DFT results

K3SbSe4 [R3c] was studied in r2SCAN+rVV10, where its K-projected mean phonon frequency equals 109 cm-1, its Sb-projected mean phonon frequency equals 158 cm-1 and its Se-projected mean phonon frequency equals 118 cm-1.
Within r2SCAN+rVV10, Bi2S3 [R-3c] is found to have a Bi-projected mean phonon frequency of 71 cm-1 and a S-projected mean phonon frequency of 185 cm-1.
Sn2NiF6 [P-3] was studied in r2SCAN+U+rVV10, where its Ni-projected mean phonon frequency equals 221 cm-1, its Sn-projected mean phonon frequency equals 102 cm-1 and its F-projected mean phonon frequency equals 252 cm-1.
Within r²SCAN, Cr4AlAgS8 [F-43m] is found to have an Ag-projected mean phonon frequency of 100 cm-1, an Al-projected mean phonon frequency of 306 cm-1, a Cr-projected mean phonon frequency of 232 cm-1 and a S-projected mean phonon frequency of 275 cm-1.
Within r²SCAN, Be2BO3F [R-3c] is found to have a Be-projected mean phonon frequency of 700 cm-1, a B-projected mean phonon frequency of 940 cm-1, an O-projected mean phonon frequency of 584 cm-1 and a F-projected mean phonon frequency of 306 cm-1.
SnCu4Mn [F-43m] was studied in r²SCAN, where its Mn-projected mean phonon frequency equals 131 cm-1, its Cu-projected mean phonon frequency equals 162 cm-1 and its Sn-projected mean phonon frequency equals 111 cm-1.
Zn23Y6 [Fm-3m] was studied in r²SCAN, where its Y-projected mean phonon frequency equals 136 cm-1 and its Zn-projected mean phonon frequency equals 138 cm-1.
Ba2BeP2 [Ibam] was studied in r2SCAN+rVV10, where its Ba-projected mean phonon frequency equals 84 cm-1, its Be-projected mean phonon frequency equals 395 cm-1 and its P-projected mean phonon frequency equals 217 cm-1.
Within r²SCAN, RaTlIO6 [P312] is found to have a Tl-projected mean phonon frequency of 112 cm-1, a Ra-projected mean phonon frequency of 69 cm-1, an I-projected mean phonon frequency of 259 cm-1 and an O-projected mean phonon frequency of 417 cm-1.
V2TiO4 [Fd-3m] was studied in r2SCAN+U, where its Ti-projected mean phonon frequency equals 354 cm-1, its V-projected mean phonon frequency equals 257 cm-1 and its O-projected mean phonon frequency equals 431 cm-1.
Within r2SCAN+U, CrF3 [R-3c] is found to have a Cr-projected mean phonon frequency of 339 cm-1 and a F-projected mean phonon frequency of 337 cm-1.
AlCr2TiC2 [P6_3/mmc] was studied in r²SCAN, where its Ti-projected mean phonon frequency equals 319 cm-1, its Cr-projected mean phonon frequency equals 265 cm-1, its Al-projected mean phonon frequency equals 256 cm-1 and its C-projected mean phonon frequency equals 617 cm-1.